Simulation summary

MoSi2-type Ti2Pd, vanadium atom occupying a Ti lattice site, 25% V substitution by r²SCAN-L -> DOS within ~0.4 eV of EF 1.037 states/eV per atom
hexagonal Rh2Zn4GeSi (P-6m2), neutral vacancy on the Rh sublattice (V_Rh) (next to 3 Ge and 8 Zn), 32-atom host supercell by HSE06 hybrid DFT -> DOS within ~0.4 eV of EF 0.176 states/eV per atom
trigonal TaMo2Se2Te4 (P3m1), neutral Mo-on-Ta antisite defect (Mo_Ta), 36-atom host supercell by rev-vdW-DF2 -> DOS within ~0.4 eV of EF 0.510 states/eV per atom
monoclinic Y5In3 (C2/c), Hf atom occupying an Y lattice site (Hf_Y) (6-fold site), substituted fraction x = 1/20 by BEEF-vdW (remark: doubtful: the average over energy may be far from the value at the Fermi level itself, and can even change the other way) -> DOS within ~0.4 eV of EF 1.042 states/eV per atom
tetragonal FeNiZn2 (P4mm), neutral Fe-on-Zn antisite defect (Fe_Zn) (next to 4 Ni and 8 Zn), 32-atom host supercell by DFT (PBEsol) -> DOS within ~0.4 eV of EF 0.630 states/eV per atom, spin polarization near EF -26.82 %, largest local spin magnetic moment μ_spin 2.378 μB
trigonal Sb4AsTe7 (P-3m1), Cl atom occupying a Te lattice site (Cl_Te) (site 4 of 4), 14.3% Cl substitution by DFT-LDA -> DOS within ~0.4 eV of EF 0.364 states/eV per atom
monoclinic zirconium disilicide (ZrSi2) (C2/c), Li atom occupying a Si lattice site (Li_Si) (next to 4 Si and 4 Zr), substituted fraction x = 1/20 by rMS-RPBEl -> DOS within ~0.4 eV of EF 0.234 states/eV per atom
Ta4VS8 (Cm) by DFT (PBEsol) -> DOS within ~0.4 eV of EF 0.595 states/eV per atom, spin polarization near EF 15.39 %, largest local spin magnetic moment μ_spin 0.627 μB